First-principles data

r2SCAN+rVV10 gives OsO4 (I-42m) a DOS effective mass m<sub>d</sub>* of the conduction band of 2.1 m₀, an electron effective density of states (Nc) at 300 K of 7.7e+19 cm⁻³, an energy of the next conduction band above the lowest one of 0.01 eV, a m<sub>h</sub>* of 6.8 m₀, a density of states effective mass of holes of 13 m₀ and a hole effective density of states (Nv) at 300 K of 1.1e+21 cm⁻³.

r2SCAN+rVV10 gives C12H4Cl4S4 (P21/c) a DOS effective mass m<sub>d</sub>* of the conduction band of 12 m₀, an electron effective density of states (Nc) at 300 K of 9.9e+20 cm⁻³, an energy of the next conduction band above the lowest one of 0.00 eV, a m<sub>h</sub>* of 11 m₀, a density of states effective mass of holes of 8.6 m₀ and a hole effective density of states (Nv) at 300 K of 6.3e+20 cm⁻³.

r2SCAN+rVV10 gives triclinic 2,3-dihydroxysuccinic acid (C<sub>4</sub>H<sub>6</sub>O<sub>6</sub>) (No. 2) a DOS effective mass m<sub>d</sub>* of the conduction band of 7.1 m₀, an electron effective density of states (Nc) at 300 K of 4.8e+20 cm⁻³, an energy of the next conduction band above the lowest one of 0.40 eV, a m<sub>h</sub>* of 5.8 m₀, a density of states effective mass of holes of 9.3 m₀ and a hole effective density of states (Nv) at 300 K of 7.1e+20 cm⁻³.

DFT (r2SCAN) gives orthorhombic EuDyCuS<sub>3</sub> (No. 62) a DOS effective mass m<sub>d</sub>* of the conduction band of 1.0 m₀, an electron effective density of states (Nc) at 300 K of 2.6e+19 cm⁻³, a CB1–CB2 separation within the CBM spin channel of 0.18 eV, a density of states effective mass of holes of 49 m₀, a hole effective density of states (Nv) at 300 K of 8.7e+21 cm⁻³ and an energy separation to the next valence band of the same spin of 0.00 eV.

r2SCAN+rVV10 gives C13H8CuN4O6 (P-1) a DOS effective mass m<sub>d</sub>* of the conduction band of 13 m₀, an electron effective density of states (Nc) at 300 K of 1.2e+21 cm⁻³, a CB1–CB2 separation within the CBM spin channel of 0.00 eV, a separation between the spin-up and spin-down conduction band minima of 0.11 eV, a m<sub>h</sub>* of 10 m₀ and a density of states effective mass of holes of 10 m₀.

r2SCAN+rVV10 gives Na2MgSnBr6 (R3) a DOS effective mass m<sub>d</sub>* of the conduction band of 2.2 m₀, an electron effective density of states (Nc) at 300 K of 8.4e+19 cm⁻³, an energy of the next conduction band above the lowest one of 0.47 eV, a m<sub>h</sub>* of 5.4 m₀, a density of states effective mass of holes of 11 m₀ and a hole effective density of states (Nv) at 300 K of 9.3e+20 cm⁻³.

r2SCAN+rVV10 predicts that Cs2Ho2HfS6 (C2/m) has a DOS effective mass m<sub>d</sub>* of the conduction band of 0.79 m₀, an electron effective density of states (Nc) at 300 K of 1.8e+19 cm⁻³, an energy of the next conduction band above the lowest one of 0.48 eV, a m<sub>h</sub>* of 0.85 m₀, a density of states effective mass of holes of 2.1 m₀ and a hole effective density of states (Nv) at 300 K of 7.4e+19 cm⁻³.

DFT (r2SCAN) predicts that Ba2Fe2P2N (C2/m) has a DOS effective mass m<sub>d</sub>* of the conduction band of 1.6 m₀, an electron effective density of states (Nc) at 300 K of 5e+19 cm⁻³, a CB1–CB2 separation within the CBM spin channel of 0.23 eV, a m<sub>h</sub>* of 2.2 m₀, a density of states effective mass of holes of 5.0 m₀ and a hole effective density of states (Nv) at 300 K of 2.8e+20 cm⁻³.